* non-crystalline In–Ga–Zn oxide with [In]:[Ga]:[Zn] = 2:3:1, Ga atom (bonded to 5 O; 3.12 Å from the defect) at interstitial H (charge -1; as H on metal; nearest metals In at 1.9 Å, In at 1.9 Å, In at 2.8 Å, Ga at 3.0 Å and Ga at 3.1 Å): DFT-r2SCAN (remark: such values missed their lab check; a learned potential made the glass; usually not the lowest form at this charge; includes a lasting rearrangement of the glass) quadrupole coupling C_Q of ⁷¹Ga 11.4 MHz, field-gradient asymmetry η 0.86